Computed values

In experiments on unstrained NiMn (L1_0, P4/mmm), the band gap is 0 eV (a metal, no gap).
Task: estimate the LDA result for B2 NiMn (+2% biaxial strain in the (001) plane, other dimensions held).
Answer: calculated band gap 0.00 eV

Task: estimate the PBE result for SrZrO3 (Imma, orthorhombic).
Answer: calculated band gap 3.67 eV